breaking of the Si-O bond in a cluster model of SiO₂, Si(OH)₂F-OSiH₃, by HF with H₃O⁺ participation in the aqueous phase, 3 more waters included explicitly, 1 mol dm⁻³ etchant with its components already associated, proceeds associatively | ωB97M-V/C-PCM//B3LYP-D4 (remark: this method missed its lab check) | maximum Gibbs energy rise from the reactants or any minimum to a later transition state at 25 °C 68.8 kJ mol⁻¹ | log10 k (Eyring, per bond, k in s⁻¹, 25 °C, 1 M preassociated etchant) 0.7
zinc-blende GeSi in F-43m, Re on Si's site, ordered model, charge -1, no free-carrier scattering | r²SCAN + T-matrix and Boltzmann transport (remark: this method missed its lab check on dopants that give free carriers; the real, disordered material conducts heat much less well) | 300 K lattice thermal conductivity at a defect density of 1E17 cm-3 126 W/(m·K) | κ_ph (T = 300 K, n_def = 1 × 10¹⁸ cm⁻³) 116 W/(m·K) | phonon thermal conductivity at 300 K and a defect density of 1 × 10¹⁹ cm⁻³ 82.7 W/(m·K) | lattice thermal conductivity κ_L (300 K, 1e20 defects/cm³) 38.9 W/(m·K) | phonon heat conductivity for 1 × 10²¹ defects per cubic centimeter at 300 K 13.0 W/(m·K)
NH3 adsorbed on chlorinated α-Al2O3(0001), with 5.1 terminal Cl and 5.1 bridging OH per nm², coverage 0.73 per nm², reacted: NH4 (with H from the surface, unbound) | rev-vdW-DF2//r²SCAN+rVV10 (remark: not checked against measurements; other products may be lower) | reactive chemisorption energy, gas-phase reference (negative = exothermic) -1.64 eV
Ia-3 phase of In₂O₃ with hafnium incorporated at 3.12% of its indium sites (9.5×10²⁰ dopants per cm³), dopants: neutral and periodic, site neighbors: 6 O, lattice: undoped r2SCAN, site symmetry: 2, SOC: off | HSE06 on r²SCAN geometries (remark: not checked against measurements; another form is close in energy, and other methods may prefer it) | Ω_cell × rms electron–dopant matrix element M_kk′ for k and k′ 0.62 Å⁻¹ apart at 1.21 eV from the band edge 35 eV Å³